We ran r²SCAN ΔSCF on r²SCAN+rVV10 geometries on a surface Ir atom (bonded to 9 Ir, and to O of the adsorbate; 1.2 Å below the adsorbate-free surface's top heavy atom) beside intact adsorbed acetylacetone (enol) on Ir(111) with a quarter monolayer of O adsorbed at fcc hollows in a (2×2) pattern (coverage 0.98 × 10¹⁴ cm⁻²) (remark: its lab check passed, but had no case like this; a bond of the surface opens) and found that its BE(Ir 4f7/2) relative to the Fermi edge with single-line experimental calibration is 60.83 eV, its Ir 4f7/2 core-level shift with respect to the substrate line is 0.02 eV, its Ir 4f7/2 XPS shift due to initial-state effects, measured from the substrate's own peak is -0.04 eV and its final-state term of ΔEB(Ir 4f7/2) relative to the substrate peak is 0.06 eV.